First-principles data

At the DD-r²SCANH with spin-orbit coupling level, BiTa3O9 (bismuth tantalum oxide) (Pnma) shows a calculated bandgap of 4.4 eV.